- (HF)3(NF3) (P1): r²SCAN+rVV10 ΔE_f -1.22 eV per atom
- LiBe2F5 (C2/c): r²SCAN+rVV10 mass density 2.29 g/cm3, energy relative to competing phases 24 meV atom⁻¹, cohesive energy 5.16 eV per atom
- NaLi2NiGe3 (Cmcm): r²SCAN+rVV10 mass density 3.98 g/cm3, energy relative to competing phases 62 meV atom⁻¹, cohesive energy 3.31 eV per atom, N(E_F) 0.24 per eV per atom
- PbSeO3 (P21/m): r²SCAN+rVV10, averaged at 300 K direction-averaged hole mass 1.95 m_0